First-principles data

## Sr2Pd3 (C2/c), tantalum-for-strontium substitution (TaSr), sublattice concentration 1/12
HSE06 results
substitution energy: 3.2 eV

## Chevrel-type Mo6CdS8, selenium-for-sulfur substitution (SeS) (next to 1 Cd and 3 Mo), sublattice concentration 1/16
HSE06 results
substitution energy: 0.5 eV

## ordered Mg0.75Zn0.25O (C2/c), lithium-for-magnesium substitution (LiMg) (site 2 of 2), sublattice concentration 1/12
HSE06 results
remark: doubtful: it includes the strain energy of another functional's geometry
substitution energy: 4.0 eV

## ordered MgSiP1.5As0.5 (C2), tellurium-for-phosphorus substitution (TeP) (site 2 of 2), sublattice concentration 1/12
r²SCAN results
substitution energy: 1.5 eV

## CdSn3Te4 (P4/mmm), antimony-for-tin substitution (SbSn) (site 1 of 2), sublattice concentration 1/12
r2SCAN+SOC results
remark: doubtful: it includes the strain energy of another functional's geometry
substitution energy: 0.7 eV

## ordered ZnS0.75Se0.25 (R3m), mercury-for-zinc substitution (HgZn) (site 3 of 4), sublattice concentration 1/16
vdW-DF2 results
remark: doubtful: it includes the strain energy of another functional's geometry
substitution energy: 1.6 eV

## In4Al3PAs6 (R3m), titanium-for-indium substitution (TiIn) (site 1 of 4), sublattice concentration 1/12
r²SCAN results
substitution energy: 0.1 eV

## CsYZnTe3 (Cmcm), bismuth-for-tellurium substitution (BiTe) (6-fold site), sublattice concentration 1/18
WC results
remark: doubtful: it includes the strain energy of another functional's geometry
substitution energy: 2.2 eV

## Ir4Ni (C2/m), manganese-for-iridium substitution (MnIr), sublattice concentration 1/24
HSE06 results
remark: doubtful: it includes the strain energy of another functional's geometry
substitution energy: -2.6 eV

## Au2ZnAt4 (P-42m), mercury-for-zinc substitution (HgZn), sublattice concentration 1/4
TM results
remark: doubtful: it includes the strain energy of another functional's geometry
substitution energy: 0.5 eV

## TaW (P-1), zirconium-for-tantalum substitution (ZrTa) (site 3 of 4), sublattice concentration 1/16
WC results
remark: doubtful: it includes the strain energy of another functional's geometry
substitution energy: 0.7 eV

## Zr2Pd9Ga (P4/mmm), tantalum-for-zirconium substitution (TaZr), sublattice concentration 1/4
HSE06 results
substitution energy: 1.5 eV

## C11b Cr2Al (I4/mmm), germanium-for-aluminum substitution (GeAl), sublattice concentration 1/9
HSE06 results
substitution energy: 0.2 eV

## Ni3Fe (P4/mmm), lithium-for-nickel substitution (LiNi) (next to 12 Ni), sublattice concentration 1/24
r²SCAN results
substitution energy: 0.1 eV

## Y3RhSi3 (P-1), germanium-for-silicon substitution (GeSi) (next to 1 Rh, 1 Si and 7 Y), sublattice concentration 1/12
PBEsol results
substitution energy: -0.1 eV

## InSiTe3 (P-31m), bismuth-for-indium substitution (BiIn), sublattice concentration 1/6
MACE-MPA-0 (machine-learned potential) results
remark: doubtful: it includes the strain energy of another functional's geometry
substitution energy: 0.1 eV

## ordered Cd0.25Zn0.75Se (Amm2), tellurium-for-selenium substitution (TeSe) (next to 2 Cd and 2 Zn), sublattice concentration 1/16
WC results
remark: doubtful: it includes the strain energy of another functional's geometry
substitution energy: 0.8 eV

## PdNiAu2Sn4 (P2/m), germanium-for-tin substitution (GeSn) (6-fold site), sublattice concentration 1/16
r2SCAN+SOC results
remark: doubtful: it includes the strain energy of another functional's geometry
substitution energy: 0.4 eV

## Y6Zn5Sn (C2/m), indium-for-zinc substitution (InZn) (site 2 of 3), sublattice concentration 1/10
optB86b-vdW results
remark: doubtful: it includes the strain energy of another functional's geometry
substitution energy: -0.3 eV

## Co3CuAl4 (P2/m), Pt substituting for Cu, 1 in 4
r²SCAN results
substitution energy: -1.3 eV

## Sc2InAl3N6 (P-3m1), Si substituting for Al (site 2 of 2), 1 in 12
PET-OMAD-S (machine-learned potential) results
substitution energy: 1.1 eV

## KBS2 (R-3c), Rb substituting for K, 1 in 6
PBEsol results
substitution energy: 0.0 eV

## Hf2Mn3Fe (R-3m), Ni substituting for Mn, 1 in 12
PBEsol results
substitution energy: 0.0 eV

## KGeTe3 (P-1), barium-for-potassium substitution (BaK), sublattice concentration 1/6
r2SCAN+SOC results
remark: doubtful: it includes the strain energy of another functional's geometry
substitution energy: -1.4 eV

## Ca3MoO6 (R-3), tantalum-for-molybdenum substitution (TaMo) (site 2 of 2), sublattice concentration 1/4
r²SCAN results
substitution energy: -1.2 eV

## PdSn6Bi2 (P31m), Pb substituting for Bi, 1 in 6
PBEsol results
substitution energy: 0.0 eV

## zirconium monophosphide (R3m), sulfur-for-phosphorus substitution (SP) (site 2 of 2), sublattice concentration 1/14
HSE06 results
substitution energy: -0.2 eV

## Ba3Cr2S6 (R-3c), N substituting for S, 1 in 24
r²SCAN results
remark: not the ground state
substitution energy: 2.7 eV

## Ta3MoN4 (P2/m), carbon-for-nitrogen substitution (CN) (next to 1 Mo and 5 Ta), sublattice concentration 1/16
MS-PBEl results
remark: doubtful: it includes the strain energy of another functional's geometry
substitution energy: 0.9 eV

## FeSi-type ruthenium monosilicide, palladium-for-silicon substitution (PdSi), sublattice concentration 1/16
vdW-DF-C09 results
remark: doubtful: it includes the strain energy of another functional's geometry
substitution energy: 2.8 eV

## Pd3CuGa2 (P4/mmm), gold-for-copper substitution (AuCu), sublattice concentration 1/4
SevenNet-0 (machine-learned potential) results
substitution energy: 0.1 eV

## Mn2IrCo2PtAl2 (P-4m2), copper-for-iridium substitution (CuIr), sublattice concentration 1/4
PET-OMat-S (machine-learned potential) results
substitution energy: 1.2 eV